{"compound": "low-density amorphous InGaZnO4 (5.24 g/cm³) with one O atom replaced by N", "system": "first shell of the O site before the defect is introduced: Zn at 2.00 Å, In at 2.04 and 2.05 Å", "method": "HISS", "remark": "a learned potential made the glass; not checked against measurements, and a related check on crystals missed; one site in one model", "reaction energy of filling the O vacancy (negative if favourable) (from ½N2, charge 0 when empty and -1 when filled, Fermi level at the conduction band minimum) [eV]": 0.33, "reaction energy of filling the O vacancy (negative if favourable) (from ½N2, charge +2 when empty and -1 when filled, Fermi level at the conduction band minimum) [eV]": -0.54}
{"compound": "CHCHC(CC)CHCHCC adsorbed on the Ru(0001) surface", "method": "rev-vdW-DF2", "net Bader charge on the adsorbate [e]": -1.87, "work function change on adsorption (one adsorbate per 1.02 nm²) [eV]": -0.68, "highest harmonic wavenumber of the adsorbate [cm-1]": 3027}
{"compound": "amorphous 1:1:2 indium-gallium-zinc oxide", "system": "O atom (of a hydroxyl; neighbours Ga at 1.95 Å (which has 4 O), Zn at 2.01 Å (4 O), In at 2.35 Å (5 O); H at 0.981 Å; 0.98 Å from the defect) at interstitial H (charge +1; as a hydroxyl; nearest metals Ga at 2.5 Å, Zn at 2.6 Å, Zn at 2.6 Å, Ga at 2.7 Å and In at 2.7 Å)", "method": "r2SCAN with half a core hole", "remark": "such values missed their lab check; a learned potential made the glass", "shift of the onset of the O K-edge absorption (relative to the same atom without the defect) [eV]": 2.44, "shift of the centroid of the O K-edge absorption (relative to the same atom without the defect) [eV]": 1.33}
{"compound": "m-HfO2", "system": "O-site N (N_O), charge +2, spin 1/2, on the O site with 3 Hf at a mean 2.08 Å, about C1 symmetry, nucleus: Hf with 7 O at 2.03 to 2.26 Å, 3.09 Å from the atom with the most spin", "method": "PBEsol on HSE06 geometries", "net spin on the atom (in its Voronoi cell) [electrons]": 0.012}